HISS gives As2SSc3 (Immm, No. 71) (external pressure of 20 GPa) (remark: without LO-TO splitting) a highest-frequency Γ mode without LO–TO splitting of 383 1/cm. r2SCAN gives CaGe2NiRh (I-4m2, No. 119) (remark: without LO-TO splitting) a highest-frequency Γ mode without LO–TO splitting of 266 1/cm. MACE-MPA-0 (machine-learned potential) predicts that VIrGa (I4mm) (remark: without LO-TO splitting) has a highest-frequency Γ mode without LO–TO splitting of 245 1/cm. PET-OMat-S (machine-learned potential) gives δ-AuSn (under biaxial strain of +2.4% in the (0001) plane) (remark: without LO-TO splitting) a highest-frequency Γ mode without LO–TO splitting of 166 1/cm. r2SCAN predicts that AgIrPt2 (Pmmm, No. 47) (keeping the IrPt2Cu lattice) (remark: without LO-TO splitting) has a highest-frequency Γ mode without LO–TO splitting of 240 1/cm. PET-OMat-S (machine-learned potential) gives AsGaInP (P-4m2, No. 115) (remark: without LO-TO splitting) a highest-frequency Γ mode without LO–TO splitting of 326 1/cm. r2SCAN predicts that Ta3W2Cu (P4/mmm) (remark: without LO-TO splitting) has a highest-frequency Γ mode without LO–TO splitting of 191 1/cm. r2SCAN predicts that Al2Bi3In2P (P3m1, No. 156) (keeping the In2Al2PSb3 lattice) (remark: without LO-TO splitting) has a highest-frequency Γ mode without LO–TO splitting of 431 1/cm. PBEsol gives NiPPd (P-62m, No. 189) (keeping the FeNiP lattice) (remark: without LO-TO splitting) a highest-frequency Γ mode without LO–TO splitting of 466 1/cm. PBEsol predicts that AgF6HfRb (P312, No. 149) (keeping the KAgHfF6 lattice) (remark: without LO-TO splitting) has a highest-frequency Γ mode without LO–TO splitting of 577 1/cm. r2SCAN gives Na2TiF6 (P-62m) (on the lattice of Na2ZrF6) (remark: without LO-TO splitting) a highest-frequency Γ mode without LO–TO splitting of 498 1/cm. MACE-MPA-0 (machine-learned potential) gives Cd7Se4Te3 (R3m) (remark: without LO-TO splitting) a highest-frequency Γ mode without LO–TO splitting of 139 1/cm.